At the PBEsol level, rhombohedral In2Ga3NAs4 in #160 shows a calculated VBM–CBM gap of 0.00 eV. According to PBEsol, trigonal Li3Nb2BiO9 in #164 has an E_f of -1.99 eV/atom. According to PET-OMAD-S (machine-learned potential), tetragonal Hf2Ti2O in #123 (+1% uniaxial strain along [110]) has an energy relative to the unstrained structure of 0.909 meV atom⁻¹ and a uniaxial stress (+ tensile, − compressive) of 1.802 GPa. According to PBEsol, YAlSi in P-6m2 (remark: doubtful) has an intraband plasma frequency ωp (E ∥ ab) of 2.132 eV, a ħω_p,c of 2.122 eV and a c-axis resistivity scaling figure of merit (ρ0λ) of 59.88 10⁻¹⁶ Ω m². According to SevenNet-l3i5 (machine-learned potential), monoclinic Ta4Nb2C5N in #8 has a modulus of rigidity (Hill average) of 146.7 GPa, a Hill-averaged Young's modulus of 377.4 GPa, a max. Γ phonon freq. (computed cell) of 673.4 1/cm, an energy of mixing ΔE_mix (reference states: Ta2NbN3 and Ta2NbC3, both in space group Amm2) of 8.661 meV atom⁻¹, a ν (Hill average) of 0.286 and a speed of sound (longitudinal, polycrystalline) of 6.469 km s⁻¹. At the r2SCAN level, trigonal YScCu2O4 in #164 shows a minimum optical phonon frequency ω_min at the Γ point (imaginary modes negative) of 44.03 1/cm, an average high-frequency dielectric constant of 5.085, a mean long-wavelength refractive index of 2.255 and an optical birefringence (extraordinary minus ordinary) of -0.171. At the PBEsol level, brookite titania (+1.6% uniaxial strain along [001], other dimensions held) shows a static relative permittivity of 71.2. In the lab, unstrained TiO2 (brookite, Pbca) shows a static permittivity of 80 (natural mineral sample). At the r2SCAN level, orthorhombic barium zirconium selenide in #65 shows an E_f of -1.87 eV/atom. According to MS0, tetragonal Pb4CdS3Se2 in #107 has a CBM effective mass of 0.20 m₀. According to r2SCAN, Hg2SnSiAs4 in I-42m has a DOS within ~0.2 eV of EF of 0.073 states/eV per atom. According to vdW-DF-cx, orthorhombic Nb2H in #21 has a DOS within ~0.2 eV of EF of 0.602 states/eV per atom, an average Fermi velocity of 4.912 10⁵ m/s, an intraband plasma frequency ωp (isotropic average) of 6.163 eV and a bulk resistivity × MFP, directional mean of 8.094 10⁻¹⁶ Ω m². At the r2SCAN level, tetragonal scheelite BiVO4 in I41/a (+3% biaxial strain in the (110) plane) shows a minimum optical phonon frequency ω_min at the Γ point (imaginary modes negative) of -46.75 1/cm, an average high-frequency dielectric constant of 5.941 and a mean long-wavelength refractive index of 2.438. In the lab, unstrained BiVO4 (phase not stated) shows a refractive index of 2.45 (at 670 nm, mean index).